DFT results

PBE+U predicts that MgV$_{2}$C$_{4}$O$_{12}$ (space group C2, #5) has a formation energy from the elements of -2.1 eV/atom.
LAK gives Hf$_{2}$Ni$_{2}$GeSi$_{3}$ (space group Pm, #6) a density of states within about 0.2 eV of the Fermi energy of 0.471 states/eV per atom.